| compound | symmetry | system | functional | result |
|---|---|---|---|---|
| hexagonal Pt₂Pb₃ | P6₃/mmc | - | DFT (r2SCAN) | density 13.85 g/cm^3; E_hull (compound itself excluded from the hull) -4 meV/atom; cohesive energy per atom 4.23 eV per atom; DOS(E_F) 0.38 per eV per atom |
| AcNi4B | P6/mmm | - | DFT (r2SCAN) | density 9.74 g/cm^3; E_hull (compound itself excluded from the hull) 40 meV/atom; cohesive energy per atom 4.99 eV per atom; DOS(E_F) 0.41 per eV per atom |
| tetragonal TiMo₂ | I4/mmm | - | DFT (PBE) | density 8.37 g/cm^3; E_hull (compound itself excluded from the hull) -30 meV/atom; cohesive energy per atom 6.12 eV per atom; DOS(E_F) 0.74 per eV per atom |
| tetragonal cobalt dioxide | I4/m | non-spin-polarized | DFT (PBE) | density 4.68 g/cm^3; cohesive energy per atom 4.66 eV per atom; DOS(E_F) 1.43 per eV per atom |
| Ca2AuSi | C2/m | - | DFT (r2SCAN) | density 5.11 g/cm^3; cohesive energy per atom 3.75 eV per atom; DOS(E_F) 0.312 per eV per atom |
| PbHgF4 | Fddd | - | DFT (r2SCAN) | density 8.52 g/cm^3; E_hull (compound itself excluded from the hull) -2 meV/atom; cohesive energy per atom 3.22 eV per atom |
| Ba3Si6O12N2 | P-3 | - | DFT (r2SCAN) | density 4.18 g/cm^3; E_hull (compound itself excluded from the hull) -14 meV/atom; cohesive energy per atom 6.31 eV per atom |
| tetragonal Lu₃Zr₄Pd₈ | I4mm | - | DFT (r2SCAN) | density 10.20 g/cm^3; E_hull (compound itself excluded from the hull) 25 meV/atom; cohesive energy per atom 5.36 eV per atom; DOS(E_F) 0.48 per eV per atom |